Task: estimate the SCC-DFTB (tight binding) result for the 3C-Ag (001) surface (4.1 Å film).
Answer: density of states within about 0.2 eV of the Fermi level 0.436 states/eV per atom